Simulation summary

HfNbInC (P-3m1), (11-20) surface, 4.8 Å film by hybrid DFT (HSE06) -> calculated bandgap energy 0.0 eV